Simulation summary

In₂Al₃LiS₄Se₄ in P4̄, tetragonal was studied in hybrid DFT (HSE06), where its energy of mixing from LiIn5S4Se4 and LiAl5S4Se4 in the P-42m structure equals 1.939 meV/atom.